First-principles data

We ran DFT-HSE06 on NiCr2O4 [Fd-3m] and found that its net magnetization is 0.57 μB per atom. In the lab, it shows a saturation moment per atom of 0.0457 μB (spinel).

We ran DFT (LDA) on MnCo [Pm-3m] and found that its net magnetization is 1.96 μB per atom.

We ran DFT-PBE on HfNbO8Ti2 [No. 6] (+2.4% shear strain between [100] and [010]) and found that its net magnetization is 0.06 μB per atom.

We ran LAK on Ni2FeCo [Pmm2] and found that its net magnetization is 1.54 μB per atom.

When ScTi2V [No. 25] (on the lattice of ScHf2V) is calculated with DFT-PBE, the net magnetization is 0.29 μB per atom.

When YMn3Nb3Ge6 [P6mm] (+1.6% biaxial strain in the (0001) plane, other dimensions held) is calculated with DFT-PBEsol, the net magnetization is 0.46 μB per atom.

When hcp Ni [P63/mmc] (spins alternating (0001) planes) is calculated with revTPSS, the net magnetization is 0.00 μB per atom. Experiment gives Ni (Fm-3m) a saturation moment per atom of 0.616 μB (extrapolated to 0 K).

We ran DFT-PBEsol on Cr3O6Ti [No. 146] (-1% uniaxial strain along [1-100]) and found that its net magnetization is 0.20 μB per atom.